formula; symmetry; system; theory; work function φ [eV]
(100) Au2InSn surface; Pmn21, No. 31; 4.0 Å thick layer; r²SCAN; 4.30
(100) SrAgNiAs2 surface; I-4m2, No. 119; 4.3 Å thick layer; GGA-PBEsol; 3.74